Simulation summary

Task: estimate the RPBE result for the (100) surface of La4InTe3 (space group Pm-3m) (remark: on the La2InTe side of (100), next to La).
Answer: DFT-RPBE N₂ dissociation barrier relative to the adsorbed molecule 0.70 eV

Task: estimate the r2SCAN result for NaLa(O₂)₂ (space group Pc).
Answer: magnetic moment per atom 0.00 Bohr magnetons per atom